DFT results

At the DFT (r2SCAN) level, the (111) surface of Y6Al2O (Fm-3m) (10.9 Å film) shows a work function of 3.57 eV.